DFT results

formula  space group  theory  remark  excess enthalpy over a mechanical mixture of P4mm Sr2Ni2GeSi and P4mm Sr2Cu2GeSi [meV per atom]
Sr4Cu3NiGe2Si2  Fmm2  r²SCAN  doubtful: the cell and its end members may not have kept one structure  17.46